First-principles data

| Formula | Space group | System | Functional | E_vac − EF [eV] |
|---|---|---|---|---|
| TiIrSi(210) | Pnma, #62 | Si-terminated, with Ti beneath | DFT-r2SCAN | 4.7 |
| LaPd4Pt2(101) | I4/mmm, #139 | terminated by 2 Pd, with Pt beneath | DFT-r2SCAN | 4.8 |
| Sr4Ir6O19(111) | I23, #197 | terminated by 3 O, with 6 O beneath | DFT-r2SCAN | 5.7 |
| SrAu2Ga2(001) | P4/nmm, #129 | terminated by half a plane of Sr, with Au beneath | DFT-r2SCAN | 2.2 |
| BaSrZn2Sn2(10-10) | P-3m1, #164 | terminated by Zn (out of ZnSn), with Sn (out of ZnSn) and BaSr beneath | DFT-r2SCAN | 3.2 |
| LiYCu2P2 | P-3m1 | (01-11) surface, ending in Li over Cu | DFT-r2SCAN | 2.2 |
| D023-ZrGa3(001) | - | Ga-terminated, with Zr beneath | DFT-r2SCAN | 3.9 |
| CaRh3B2(10-10) | P6/mmm, #191 | terminated by half a plane of CaRh, with B beneath | DFT-r2SCAN | 2.9 |
| Y2PdAu(10-1) | P21/m, #11 | Au-terminated, with Y beneath | DFT-r2SCAN | 3.2 |
| Ca2PdAl3 | P63/mmc | (0001) surface, ending in Pd over Ca | DFT-r2SCAN | 2.6 |
| ZrPt(021) | Cmcm, #63 | Pt-terminated, with Zr beneath | DFT-r2SCAN | 3.7 |
| Y6Se5 | C2/m | (001) surface, ending in half a plane of Se over 3 Y | r2SCAN+rVV10 | 4.2 |
| Ti3ZnC(110) | Pm-3m, #221 | TiZnC-terminated, with 2 Ti beneath | DFT-r2SCAN | 3.7 |
| SrSi6 | Cmcm | (110) surface, ending in 2 Si over 2 Si and Sr | DFT-r2SCAN | 3.7 |
| Sc4SiS2(001) | Cmcm, #63 | ScSi-terminated, with Sc beneath | DFT-r2SCAN | 3.2 |
| Co5Al3(110) | Cmmm, #65 | CoAl-terminated, with 2 Co beneath | DFT-r2SCAN | 4.4 |
| NbNiB(010) | Cmcm, #63 | Ni-terminated, with Nb beneath | DFT-r2SCAN | 5.0 |
| cubic Laves phase LuFe2(110) | - | terminated by half a plane of Fe, with LuFe beneath | DFT-r2SCAN | 3.7 |
| AlV2O4 | I41/amd | (001) surface, ending in half a plane of V2O4 over Al | DFT-r2SCAN | 4.1 |
| SrLaZn10(001) | Pmmm, #47 | Zn-terminated, with 2 Zn beneath | DFT-r2SCAN | 4.1 |
| SrNi2Ge2 | I4/mmm | (001) surface, ending in half a plane of Sr over Ge | DFT-r2SCAN | 1.5 |
| Y3Pt2Si2(010) | Cmcm, #63 | terminated by 2 Y (out of Y2Pt), with Pt (out of Y2Pt) and 2 Si beneath | DFT-r2SCAN | 2.5 |
| La5Bi3(10-10) | P63/mcm, #193 | Bi-terminated, with La beneath | r2SCAN+rVV10 | 3.5 |
| Ba3Al2Sn2(011) | Immm, #71 | Ba-terminated, with Ba and Sn beneath | DFT-r2SCAN | 2.5 |